| Formula | Space group | Case | Method | Remark | Result |
|---|---|---|---|---|---|
| BaS₂O | No. 41 | - | DD-PBE0 | - | calculated band-gap energy 2.98 eV |
| wolframite indium tantalate(001) surface | No. 13 | 5.2 Å film | TPSS | - | ionization potential (IP) 6.92 eV |
| Au₅Cu₄Ge | No. 123 | - | r2SCAN meta-GGA | - | density of states N(E) averaged over approximately E_F ± 0.2 eV 0.291 states/eV per atom |
| YSc₂InN | No. 123 | Y_Sc⁰, 30-atom cell | r2SCAN meta-GGA | - | mean outward relaxation of the nearest neighbours around the defect 0.091 Å; greatest distance moved by any host atom 0.091 Å |
| Cr₅S₈ | No. 12 | P_S (site 2 of 3), 1 in 16 | r2SCAN meta-GGA | not the ground state | lattice parameter a 11.20 Å; length of lattice vector b 6.857 Å; lattice parameter c 8.055 Å; ⟨d_NN⟩ (dopant site, 3-fold coordination) 2.355 Å; volume change per atom -0.733 % |
| LaYAuZn | P4mm | - | BLYP | - | density of states N(E) averaged over approximately E_F ± 0.2 eV 0.897 states/eV per atom; Fermi-surface average of v_F 3.090 10⁵ m/s |
| Ag2CdZn3Ga2S8 | P1 | Te substituting for S (site 2 of 8), 1 in 16 | DFT-LDA | - | calculated largest energy gap near the Fermi level 1.022 eV; calculated highest occupied to lowest unoccupied eigenvalue gap 1.022 eV |
| ScMnF5 | C2/c | neutral F interstitial, 28-atom cell, from the pure elements | r2SCAN meta-GGA | - | defect formation enthalpy ΔH_f -3.07 eV |
| ZrS₂Br₂ | - | V_S⁰ (site 2 of 2) in a sheet, 30-atom cell, from the pure elements | r2SCAN+D3(BJ)-ATM | doubtful: it includes the strain energy of another functional's geometry | defect formation enthalpy ΔH_f 0.43 eV |
| Ag9Cu | P4/mmm | - | PET-OMAD-S (machine-learned potential) | - | elastic stiffness c44 57.36 GPa; isotropic Poisson ratio (VRH) 0.350; longitudinal sound speed in the polycrystalline material 3.969 km/s; transverse acoustic velocity v_T in polycrystalline form 1.904 km/s; elastic-constant Debye temperature T_D 252.5 K |
| SrPt₃ | No. 12 | Ag_Pt (site 2 of 3), 1 in 27 | DFT (PBEsol) | - | substitution energy E_sub 0.12 eV |
| Li₂PbGeCl₆ | No. 146 | Sb_Ge, 1 in 4 | TASK | - | total spin moment per cell 0.992 μB; largest on-site spin moment 0.420 μB |